DFT results

| Crystal | Case | Theory | Remark | Result |
|---|---|---|---|---|
| Al(CH$_3$)$_3$Cl* + MoOCl$_3$* → Al(CH$_3$)$_2$Cl* + MoO(CH$_3$)Cl$_3$* on Mo(321) | - | r2SCAN+rVV10//rev-vdW-DF2 | the same calculation in rev-vdW-DF2 missed its lab check; only an estimate, as no saddle converged; further bonds break past the saddle | activation barrier from reactants adsorbed at infinite separation 0.89 eV |
| the reaction Ru(CH2CHCHCH2)* + O* → Ru* + CH2CHCHCH2O* on Ru(10-11) | - | rev-vdW-DF2 | this method missed its lab check; only an estimate, as no saddle converged | activation barrier from reactants adsorbed at infinite separation 1.87 eV |
| elementary step C$_2$H$_4$* + O* → CH$_2$CH* + OH* on Ni(111) | - | r2SCAN+rVV10//rev-vdW-DF2 | the same calculation in rev-vdW-DF2 missed its lab check | activation barrier from reactants adsorbed at infinite separation 1.16 eV |
| reaction Hf(N(CH3)2)2(NH)* + H* → Hf(N(CH3)2)(NH)* + HN(CH3)2* on Hf/N-terminated HfN(100) | - | r2SCAN+rVV10//rev-vdW-DF2 | the same calculation in rev-vdW-DF2 missed its lab check; the program warned about an electronic state; the saddle is only one stage's, and another may be higher; DFT didn't follow the whole path | activation barrier from reactants adsorbed at infinite separation 2.93 eV |
| the reaction Mo(OH)* + H* → Mo* + H2O* on Si-terminated hexagonal MoSi2(10-11) | - | rev-vdW-DF2 | this method missed its lab check; the saddle is only one stage's, and another may be higher; DFT didn't follow the whole path | activation barrier from reactants adsorbed at infinite separation 1.86 eV |
| AlF* + H* → HF* + Al* on Al$_3$Ti(110) (Al termination) | - | r2SCAN+rVV10//rev-vdW-DF2 | the same calculation in rev-vdW-DF2 missed its lab check; a lower path, on which other bonds change too, may exist | activation barrier from reactants adsorbed at infinite separation 2.22 eV |
| the reaction Al(N(CH3)2)3* + RhF6* → Al(N(CH3)2)3F* + RhF5* on Al/Rh-terminated RhAl(110) | - | RPBE//rev-vdW-DF2 | the path may rise further; a lower minimum lies just before the saddle; only an estimate, as no saddle converged; further bonds break past the saddle; the top lies below the separated reactants or products | activation barrier from reactants adsorbed at infinite separation -0.77 eV |
| reaction BH$_3$* + Cl* → BH$_2$* + HCl* on Rh(111) precovered with 6.0 Cl per nm² | 1.01 nm² surface supercell | r2SCAN+rVV10//rev-vdW-DF2 | the same calculation in rev-vdW-DF2 missed its lab check on clean surfaces' barriers; the barrier may be too high, as the path starts above the reactants' lowest state; the layer rearranges into a higher form than its reference, and a lower one may exist; only an estimate, as no saddle converged; the slab's lower magnetic state isn't used | activation barrier from reactants adsorbed at infinite separation 1.23 eV; reverse E$_a$ relative to isolated adsorbed products 0.90 eV |
| reaction IrCl(CO)3* + Si* → Ir(CO)3* + SiCl* on Si-terminated IrSi(011) (axes b < a < c) | - | RPBE//rev-vdW-DF2 | - | activation barrier from reactants adsorbed at infinite separation 0.82 eV |
| MoOCl$_4$* + H* → MoOCl$_3$* + HCl* on the Mo/N-terminated β-Mo$_2$N(001) surface | - | optB88-vdW//rev-vdW-DF2 | the same calculation in rev-vdW-DF2 missed its lab check; probably too high; only an estimate, as no saddle converged | activation barrier from reactants adsorbed at infinite separation 1.15 eV |
| CH$_3$CH$_2$OH* + N(CH$_3$)$_2$* → HN(CH$_3$)$_2$* + CH$_3$CH$_2$O* on W(110) | - | r2SCAN+rVV10//rev-vdW-DF2 | the same calculation in rev-vdW-DF2 missed its lab check | activation barrier from reactants adsorbed at infinite separation 0.51 eV |
| reaction TaH3Cp2* + H* → TaH2Cp2* + H2* on Si-terminated TaSi2(10-12) | - | RPBE//rev-vdW-DF2 | - | activation barrier from reactants adsorbed at infinite separation 0.96 eV |
| reaction Ta(N(CH3)2)2(NH)* + H* → Ta(N(CH3)2)(NH)* + HN(CH3)2* on N-terminated ε-TaN(10-11) | - | RPBE//rev-vdW-DF2 | the saddle is only one stage's, and another may be higher; DFT didn't follow the whole path | activation barrier from reactants adsorbed at infinite separation 2.30 eV |
| Langmuir-Hinshelwood step hfac* + NH$_3$* → Hhfac* + NH$_2$* on Ir(211) | Hhfac: hexafluoroacetylacetone (enol), hfac: hexafluoroacetylacetonate | optB88-vdW//rev-vdW-DF2 | the same calculation in rev-vdW-DF2 missed its lab check; a lower minimum lies just before the saddle | activation barrier from reactants adsorbed at infinite separation 1.18 eV |
| Al(CH$_3$)$_3$F* + TaF$_4$* → Al(CH$_3$)$_2$F* + Ta(CH$_3$)F$_4$* step on the (110) surface of Al$_3$Ta with Al termination | - | rev-vdW-DF2 | this method missed its lab check; the saddle is only one stage's, and another may be higher; DFT didn't follow the whole path | activation barrier from reactants adsorbed at infinite separation 0.48 eV |